First-principles data

When zinc-blende mercuric telluride is calculated with PBEsol, the ρ is 7.902 g/cm³, the average nearest-neighbor distance is 2.819 Å, the cell parameter a is 6.510 Å and the closest interatomic contact involving mercury is 2.819 Å. As measured, it has a density of 8.09 g/cm³ (coloradoite, given as specific gravity of mineral) and a = 6.42 Å (zincblende, 300 K).
When the strontium manganese silicide SrMnSi (P4/nmm) is calculated with PBEsol, the ρ is 4.078 g/cm³, the average nearest-neighbor distance is 2.616 Å, the cell parameter a is 3.931 Å, the lattice parameter c is 8.991 Å and the average distance from the Sr site to its 8 nearest neighbors is 3.277 Å.
We ran PBEsol on TaW2 intermetallic (I4/mmm) and found that its ρ is 18.69 g/cm³, its average nearest-neighbor distance is 2.744 Å, its cell parameter a is 3.185 Å, its lattice parameter c is 9.610 Å and its average distance from the Ta site to its 8 nearest neighbors is 2.784 Å.
We ran LDA on the yttrium indium nitride YIn3N4 (Pm-3m) and found that its ρ is 7.971 g/cm³, its average nearest-neighbor distance is 2.336 Å, its cell parameter a is 4.672 Å and its average distance from the In site to its 6 nearest neighbors is 2.336 Å.
When the magnesium vanadium osmium carbide MgVOs2C4 (P4mm) is calculated with PBE, the ρ is 8.812 g/cm³, the average nearest-neighbor distance is 1.731 Å, the cell parameter a is 3.635 Å, the lattice parameter c is 7.183 Å and the average first-shell bond length around the V site is 1.768 Å.
We ran PBE on NaCl-type lanthanum phosphide and found that its ρ is 5.097 g/cm³, its average nearest-neighbor distance is 3.025 Å, its cell parameter a is 6.049 Å and its average distance from the P site to its 6 nearest neighbors is 3.025 Å. Measurements on it find a density of 5.22 g/cm³ and a = 6.01 Å (rock-salt).
We ran PBEsol on SnGe3Si2Sb8 (Pm) and found that its ρ is 5.545 g/cm³, its average nearest-neighbor distance is 2.648 Å, its cell parameter a is 10.67 Å, its lattice constant b is 3.977 Å, its lattice parameter c is 10.90 Å and its conventional unit cell angle β is 117.7 °.
When copper antimony ditelluride (R3m) (at 4 GPa) is calculated with PBE, the ρ is 7.467 g/cm³, the average nearest-neighbor distance is 2.778 Å, the d_min(Cu–first shell) is 2.653 Å, the longest center-to-vertex distance in the Cu coordination polyhedron is 2.786 Å and the relative change in volume ΔV/V_0 is -24.84 %.